Simulation summary

* rhombohedral Ag2BrCl in R-3m: DD-RSH-CAM with spin-orbit coupling calculated energy band gap 3.05 eV
* BaAgP in P4/nmm: HSE06 hybrid DFT calculated energy band gap 0.14 eV
* Bi(IO3)2Br in C2: DD-RSH-CAM with spin-orbit coupling calculated energy band gap 3.91 eV
* tetragonal PbLu3V4O16 in I-4: r2SCAN meta-GGA calculated energy band gap 0.88 eV